First-principles data

crystal	theory	remark	result
amorphous 63.7HfO₂–25La₂O₃–11.2TiO₂ (mol%)	r²SCAN	a learned potential made the glass	static dielectric constant 22.6
amorphous 57.1SnO₂–25.7Ga₂O₃–17.1Al₂O₃ (mol%)	r2SCAN+rVV10	a learned potential made the glass	density 5.486 g/cm³; Young's modulus 134 GPa; mean coordination of the cations 5.12; mean bond length 1.954 Å; formation energy -2.15 eV/atom